DFT results

Crystal; Symmetry; System; Functional; Remark; Result
TiVB2; Amm2; 3 + 3 superlattice; PBEsol; -; average volume per atom 10 Å3/atom
ordered NaSr₀.₅Ca₀.₅Sb; P-4m2; 1:1 superlattice; LDA; doubtful; reciprocal of the direction-averaged inverse hole effective mass 3.665 mₑ
Hf2ZrGeN4O2; P4mm; 1 + 1 superlattice; LDA; -; mean density of states in a window of roughly ±0.4 eV centred on EF 0.065 states/eV per atom
Sr₂Mg₂BiSb; I4mm; 1:1 superlattice; r²SCAN; -; "volumetric mass density 5.032 g cm⁻³; mean nearest-neighbor separation 3.215 angstrom; a-axis lattice constant 4.649 angstrom; unit-cell parameter c 16.93 angstrom; average distance from Sb to its 9 nearest neighbors 3.275 angstrom; average distance from Bi to its 9 nearest neighbors 3.295 angstrom"
Ti₂Ru₃Sb₂; R3m; -; PBEsol; -; reciprocal of the direction-averaged inverse hole effective mass 0.702 mₑ
VFeNi2; P4/mmm; -; rMS-RPBEl; doubtful; "mean density of states in a window of roughly ±0.4 eV centred on EF 0.684 states/eV per atom; spin polarization near EF -80.34 %; max. atomic spin moment ms 1.986 μ_B"
CrMoP₂; P-6m2; 4:4 superlattice; PBEsol; -; E_f -0.6 eV per atom
Cs₂CaMgSb₂; P-4m2; -; PET-OMat-S (machine-learned potential); -; "elastic modulus C44 8.21 GPa; frequency of the highest optical mode at Γ in the computed cell 206.9 cm⁻¹; VRH Poisson's ratio 0.237; polycrystalline P-wave velocity 2.860 km/s; vt (polycrystal) 1.680 km/s; θD^el 161.3 K"
Cr₆CoRh; Pm-3; 1:1 superlattice; r²SCAN; -; "volumetric mass density 8.436 g cm⁻³; a-axis lattice constant 4.535 angstrom; average distance from Rh to its 12 nearest neighbors 2.573 angstrom"
Sc2TaNbN4; R3m; 1 + 1 superlattice; PET-MAD-S 1.6 (machine-learned potential); -; E_f -1.8 eV per atom
Mo₂CoPt; I4/mmm; -; PBEsol; -; E_f -0.2 eV per atom
Hg₅ZnSeSTe₄; P3m1; 2:2 superlattice; PBEsol; -; average volume per atom 31 Å3/atom